fluorinated bixbyite In2O3(111), with 10.1 F per nm² by HSE06 ΔSCF on r²SCAN+rVV10 geometries (remark: its lab check passed, but had no case like this; one of several forms of this termination) => core-level O 1s binding energy (interior line, about 5 Å deep, from the vacuum level, calibrated to one measured line) 536.12 eV
amorphous SiO2 with 4.1 OH per nm², reaction O-H* + Hf(OtBu)4 → O-Hf(OtBu)3* + tBuOH (Hf(OtBu)4 = tetrakis(tert-butoxo)hafnium) at a full inhibitor layer of (dimethylamino)trimethylsilane (bound by SiMe3(NMe2) + H* → SiC3H9* + C2H7N; 2.8 per nm²), less one molecule per cell,, 1.45 nm² cell, gas at 10 Pa by transition-state theory on HSE06-D3(BJ)//r²SCAN+rVV10 (remark: not checked against measurements; one patch of a glass that a learned potential made; the slab has a lower form; with estimated vibrations) => Arrhenius activation energy of the reaction from the adsorbed state (250 °C) 0.71 eV, log10 of the rate constant of the reaction from the adsorbed state in s⁻¹ (250 °C) 3.9, log10 of the reverse rate constant in s⁻¹ (250 °C) 6.1, Arrhenius activation energy of desorption of the gaseous product (250 °C) 0.47 eV, log10 of the rate constant of desorption of the gaseous product in s⁻¹ (250 °C) 10.8, log10 of the reaction probability per collision (250 °C) -8.3
C diffusion into the Al/Ni-terminated NiAl(110) surface, 1.4 C atoms/nm², from its most stable site on the surface to that up to 2.15 Å deep by r²SCAN+rVV10 + harmonic transition-state theory on rescaled rev-vdW-DF2 geometries and vibrations (remark: not checked against measurements) => log10 of the rate constant in s⁻¹ (200 °C) 1.6, log10 of the rate constant in s⁻¹ (300 °C) 3.6, log10 of the rate constant in s⁻¹ (400 °C) 5.0
AlP (F-43m), twin lamella three spacings thick on (111), both faces together by LDA on r²SCAN geometries => step in an electron's potential energy across the fault (going towards the cation face) 0.060 eV
zinc-blende AlAs, vacancy-assisted diffusion of substitutional Si on Al sites, path: the lowest for long-range travel, charge -2 by HSE06 (remark: not checked against measurements) => migration barrier 2.42 eV, migration volume (positive if pressure raises the barrier) -3.1 Å³, slope of the migration barrier with tensile biaxial strain in the (001) plane (minimum over orientations) -37 meV/%, slope of the migration barrier with tensile biaxial strain in the (001) plane (maximum over orientations) 120 meV/%, slope of the migration barrier with tensile strain under uniaxial stress along [110] (minimum over orientations) -22 meV/%, slope of the migration barrier with tensile strain under uniaxial stress along [110] (maximum over orientations) 60 meV/%
fourth intermediate in the aqueous cleavage of the Si-N bond of Si(NH2)3-NHCH3 (a cluster model of SiCN) by HF with H3O⁺, 3 further explicit waters, etchant at 1 mol/L, its parts already together, associative path; at this point: adduct by ωB97M-V/SMD//B3LYP-D4 => Si-N Wiberg bond order (bond to the leaving group) 0.44, intrinsic atomic orbital charge on the central Si 1.78 e, intrinsic atomic orbital charge on the leaving N -0.60 e
Pd_5 cluster on the bare WC(0001) surface with W as the outermost layer, lowest form found, unreacted with the surface by r²SCAN+rVV10 (remark: this method missed its lab check; a larger cell may hold a lower, longer shape; this method wrongly makes the bulk metal magnetic) => energy per atom relative to the bulk metal -0.57 eV
Ti segregated to the coincidence interface between Cu(111) and Ru(0001), one solute atom per 0.72 nm², matched at 13:12 surface cells, rotated by 16.1°, Ru strained by -2.7% and -2.7% by r2SCAN (remark: not checked against measurements; an idealized interface, with no sites tried inside the Ru; the conductor would break within itself first) => free-surface segregation energy from a substitutional site in bulk Cu (negative if bound) (solute on the Cu fracture surface) -0.20 eV
polar orthorhombic (Pca21) Hf<sub>0.5</sub>Zr<sub>0.5</sub>O<sub>2</sub> with Ba on 3.12% of the cation sites and compensating vacancies on 1.56% of the O sites, (111) film at +3% biaxial strain, one quasi-random Zr16Hf15BaO63 cell by LDA (remark: not checked against measurements) => lattice constant a 5.278 Å, lattice constant b 5.066 Å, lattice constant c 5.087 Å
sublimation Zr2(C8H13O3)2(OiPr)6(s) → Zr2(C8H13O3)2(OiPr)6(g) (C8H13O3 has SMILES CC([O-])=CC(=O)OC(C)(C)C), molecular crystal, space group P-1, 2 formula units per primitive cell by rev-vdW-DF2 (remark: this method missed its lab check on differences between like compounds; probably too high, as the crystal has no thermal expansion or disorder; a very soft mode may overstate the entropy and pressure) => sublimation entropy at 298 K and 1 bar 336 J/(mol K)
H<sub>2</sub>O adsorbed on the Rh (111) facet by rev-vdW-DF2 => zero-point energy change on adsorption 0.07 eV, net Bader charge on the adsorbate 0.06 e, work function change on adsorption (one adsorbate per 1.01 nm²) -0.51 eV, highest harmonic wavenumber of the adsorbate 3628 cm-1
adlayer of tmeda on Si-terminated NiSi2(111), 1.54 nm² cell, tmeda: tetramethylethylenediamine by RPBE//rev-vdW-DF2 (remark: not checked against measurements; lies above a mixture of thinner and denser layers in rev-vdW-DF2) => mean adsorption energy per adsorbate (negative if bound) (2.0 per nm²) 0.24 eV